Relaxed structures from a DFT study of Cl substituting for Si at the coincidence interface of tetragonal MoSi2(110) with TiN(001)

They can include metastable forms and reference structures, such as a clean host or a free molecule. Learned potentials proposed many of the starting structures, and made any amorphous part.

A slab (ClMo36N48Si71Ti48), relaxed in r2SCAN with the first 42 atoms held:
204
Lattice="9.0347 0 0 -2.2909 11.755 0 0 0 33.37" pbc="T T F"
N 0.235 2.967 12.846
N 6.382 5.885 12.843
N 3.549 8.816 12.843
N 0.661 11.734 12.846
Ti 1.741 4.432 12.917
N 0.354 5.9 12.868
N 3.402 5.889 12.88
Ti 1.939 7.334 12.92
Ti -1.043 7.367 12.92
N 0.542 8.801 12.868
N 6.528 8.812 12.88
Ti -0.845 10.269 12.917
Ti 4.832 4.366 12.992
Ti 7.868 4.489 12.969
Ti 2.062 10.212 12.969
Ti 5.098 10.335 12.992
Ti 4.453 1.366 13.128
Ti 7.769 1.58 13.128
N 3.169 2.985 13.073
N 6.285 2.974 13.062
N -2.274 11.716 13.073
N 3.646 11.727 13.062
Ti 4.965 7.35 13.192
Ti 1.593 1.473 13.319
Si 2.808 0.728 15.532
Si 0.379 2.218 15.532
Mo 2.753 3.388 15.46
Mo 7.155 3.435 15.546
Si 0.463 4.778 15.491
Si 2.681 6.053 15.543
Si 7.25 8.648 15.543
Si 0.433 9.923 15.491
Mo -1.858 11.313 15.46
Mo 2.775 11.266 15.546
Si 4.943 4.86 15.604
Si 7.207 6.079 15.554
Si 2.724 8.622 15.554
Si 4.988 9.841 15.604
Si 7.232 0.849 15.675
Si 4.99 2.097 15.675
Mo 0.448 7.35 15.706
Mo 4.965 7.35 15.801
Cl 6.198 2.909 4.115
N 1.592 1.469 6.535
Ti 6.199 2.936 6.458
N 1.777 4.41 6.546
N -1.058 7.348 6.534
N 4.965 7.349 6.501
N 1.953 7.352 6.535
N -0.879 10.291 6.545
N 2.134 10.295 6.537
N 4.598 1.464 6.601
N 7.622 1.464 6.62
N 4.779 4.413 6.603
N 7.806 4.414 6.568
N 5.144 10.295 6.553
Ti 0 0.001 6.737
Ti 3.008 0.01 6.715
Ti 6.027 0.015 6.73
Ti 0.17 2.93 6.708
Ti 3.196 2.939 6.725
Ti 0.36 5.873 6.691
Ti 3.374 5.884 6.699
Ti 6.375 5.868 6.685
Ti 0.539 8.828 6.691
Ti 3.555 8.829 6.691
Ti 6.551 8.816 6.694
N 3.011 0.008 8.703
N 6.019 0.007 8.736
N 9.031 0.012 8.731
Ti 1.592 1.469 8.708
N 0.179 2.941 8.699
N 3.188 2.936 8.726
N 6.202 2.938 8.709
Ti 1.786 4.417 8.73
Ti 4.803 4.389 8.741
Ti 7.766 4.379 8.711
N 0.353 5.872 8.665
N 3.38 5.876 8.685
N 6.379 5.877 8.676
Ti 1.953 7.349 8.716
Ti 4.961 7.346 8.67
Ti -1.054 7.355 8.713
N 0.539 8.823 8.667
N 3.554 8.825 8.68
N 6.552 8.818 8.685
Ti -0.891 10.281 8.736
Ti 2.136 10.297 8.714
Ti 5.148 10.297 8.747
Ti 4.639 1.499 8.757
Ti 7.594 1.485 8.757
Ti 0.012 0.031 10.848
Ti 3.003 0.033 10.817
Ti 0.184 2.914 10.812
Ti 3.178 2.915 10.838
Ti 0.354 5.874 10.782
Ti 3.423 5.909 10.822
Ti 6.371 5.889 10.812
N 1.954 7.343 10.837
N 4.965 7.349 10.836
N -1.059 7.356 10.836
Ti 0.542 8.829 10.779
Ti 3.559 8.81 10.813
Ti 6.506 8.79 10.82
Ti 5.998 0.012 10.874
N 1.594 1.473 10.877
N 4.608 1.481 10.937
N 7.616 1.468 10.939
Ti 6.226 2.936 10.916
N 1.788 4.414 10.851
N 4.792 4.394 10.888
N 7.799 4.407 10.863
N -0.891 10.287 10.853
N 2.13 10.293 10.863
N 5.14 10.307 10.89
Si 6.107 0.145 17.831
Si 1.582 0.164 17.773
Mo 3.84 1.458 17.797
Mo 8.381 1.486 17.796
Si 1.604 2.781 17.774
Si 6.114 2.8 17.832
Si -0.691 4.094 17.78
Si 3.816 4.072 17.78
Mo 1.577 5.36 17.826
Si -0.676 6.697 17.824
Si 1.571 8.002 17.824
Mo -0.681 9.339 17.826
Si 1.586 10.605 17.782
Si 6.114 10.628 17.781
Mo 6.101 5.362 17.857
Si 3.817 6.698 17.87
Si 6.113 8.001 17.871
Mo 3.828 9.338 17.857
Si 2.731 0.821 20.09
Si 7.254 0.828 20.092
Si 0.454 2.124 20.09
Si 4.967 2.116 20.089
Mo 2.716 3.418 20.07
Mo 7.238 3.421 20.075
Si 0.458 4.735 20.08
Si 4.975 4.738 20.086
Si 2.692 6.03 20.093
Si 7.216 6.036 20.096
Mo 0.446 7.35 20.085
Mo 4.964 7.351 20.096
Si 2.713 8.662 20.093
Si 7.238 8.668 20.094
Si 0.434 9.962 20.079
Si 4.955 9.961 20.083
Mo -1.82 11.278 20.069
Mo 2.691 11.278 20.079
Mo 8.373 1.461 22.337
Si 1.595 2.781 22.347
Si 6.115 2.781 22.347
Mo 1.58 5.391 22.328
Mo 6.091 5.392 22.335
Si -0.677 6.698 22.346
Si 3.846 6.695 22.348
Si 1.567 8 22.346
Mo -0.685 9.312 22.337
Mo 3.833 9.312 22.336
Si 1.577 10.621 22.35
Si 6.095 10.626 22.349
Si 1.59 0.164 22.353
Si 6.11 0.165 22.361
Mo 3.856 1.474 22.35
Si -0.688 4.074 22.368
Si 3.838 4.078 22.356
Si 6.087 7.999 22.35
Mo 7.263 3.446 24.543
Si 2.752 0.838 24.645
Si 0.444 2.118 24.643
Mo 2.706 3.44 24.58
Si 0.461 4.746 24.615
Si 2.698 6.035 24.608
Si 7.206 6.023 24.631
Mo 4.966 7.342 24.577
Mo 0.442 7.36 24.576
Si 2.714 8.66 24.615
Si 7.233 8.664 24.627
Si 0.425 9.962 24.637
Si 4.948 9.952 24.623
Mo -1.817 11.268 24.589
Mo 2.697 11.25 24.588
Si 7.24 0.854 24.67
Si 4.984 2.128 24.676
Si 5 4.708 24.66
Si 1.575 0.208 26.836
Mo 3.865 1.488 26.801
Mo 8.356 1.461 26.811
Si -0.695 4.066 26.818
Mo 1.561 5.414 26.752
Mo 6.079 5.358 26.806
Si -0.66 6.714 26.84
Si 3.835 6.689 26.832
Si 6.069 7.923 26.837
Si 1.543 7.984 26.84
Mo -0.702 9.325 26.785
Mo 3.842 9.265 26.764
Si 6.084 10.61 26.843
Si 6.097 0.101 26.896
Si 1.598 2.838 26.86
Si 3.782 4.098 26.88
Si 1.614 10.616 26.863
